First-principles data

tetragonal InCuY2 (P4/mmm); HSE06 (remark: doubtful: it includes the strain energy of another functional's geometry); E_f: -0.45 eV atom⁻¹
SC16 GaAs (Pa-3), +0.75% biaxial strain in the (111) plane; GFN1-xTB (tight binding); minimum optical phonon frequency ω_min at the Γ point (imaginary modes negative): 50.95 cm^-1